Calculated properties

According to rev-vdW-DF2//r2SCAN+rVV10, bis(ethylcyclopentadienyl)ruthenium adsorbed on a full inhibitor layer of 1,2,4-triazole (bound by triazole → C2H3N3*; 3.8 per nm²), less one molecule per cell, on Ru(0001) (clean surface) (1.57 nm² of surface per supercell) (remark: not checked against measurements) has an energy of molecular adsorption, with negative values meaning bound of -0.88 eV.